Formula  System  Functional  Remark  Solution energy E_sol of Al from corundum and H2O, with release of monoclinic HfO2 [eV per Al]  abs. change in face-to-face E_vac offset (doped vs. undoped) [eV]
a free-standing (100) film of 6 cation layers cut from polar orthorhombic (Pca21) HfO2  polar axis c, 1×2 cell, bare, doped with 1 Al for Hf and 1 interstitial H per 51 Å² cell, dopants in the middle layers  r2SCAN+rVV10  not checked against measurements; the doped film is only metastable  0.509  0.09